First-principles data

## substitutional Al on Si sites at the (114)[1-10] symmetric tilt grain boundary of C11b-MoSi2, one solute per 0.81 nm² of boundary area
DFT-PBEsol results
remark: not checked against measurements
lowest segregation energy, referenced to a substitutional site in bulk MoSi2 (negative values favour segregation): -0.11 eV